DFT results

TaNbW2S8 (P1) / optB88-vdW / atomic volume 18.8 Å^3/atom
La3Sc2GaTe9 (P31m) / PBE+D3(BJ) (remark: doubtful: the cell and its end members may not have kept one structure) / mixing enthalpy with respect to P3m1 LaScTe3 and P3m1 LaGaTe3 6.165 meV per atom
NiFe(11-20) (R-3m), film thickness 3.7 Å / PBEsol / E_vac − E_F 4.39 eV
Ga4TeSe3 (P3m1), neutral gallium on the selenium site (site 2 of 3), 32-site supercell, all Δμ = 0 relative to the elemental phases / PET-OMat-S (machine-learned potential) (remark: doubtful: it includes the strain energy of another functional's geometry) / ΔE_f 2.69 eV